Calculated properties

At the HSE06 level, NaBaGeTaO₆ (F4̄3m) shows an enthalpy of formation of -2.46 eV/atom.
According to r2SCAN, BaSnO2 (C2/c) has an enthalpy of formation of -2.14 eV/atom.
According to HSE06, CuZnGeO4 (P21/c) has an enthalpy of formation of -1.36 eV/atom.
According to r2SCAN+rVV10, In₂CaTeSe₆ (C2/m) has an enthalpy of formation of -0.77 eV/atom.
At the r2SCAN level, LuNaSiO₄ (Pnma) shows an enthalpy of formation of -3.20 eV/atom.
According to r2SCAN, RhMn₃La₂P₄ (P4̄m2) has an enthalpy of formation of -1.07 eV/atom.
According to r2SCAN, MnLi₁₅O₇N (Pm) has an enthalpy of formation of -1.65 eV/atom.
According to r2SCAN+rVV10, Zn₄Ir₈NaK₃Ge₈ (P4mm) has an enthalpy of formation of -0.18 eV/atom.
According to r2SCAN, Zr24N31 (Pm) has an enthalpy of formation of -1.79 eV/atom.
At the r2SCAN+U level, K2TiCl4 (C2/c) shows an enthalpy of formation of -2.08 eV/atom.
According to r2SCAN, HfScCN (P4/nmm) has an enthalpy of formation of -1.60 eV/atom.
According to r2SCAN+rVV10, Tl3PS4 (Pnma) has an enthalpy of formation of -0.51 eV/atom.